Computed values

We ran PBEsol on tetragonal Cu₂AlBSe₄ (space group I-4, no. 82) (-3% strain applied along the [001] axis) and found that its calculated min. direct gap is 1.398 eV.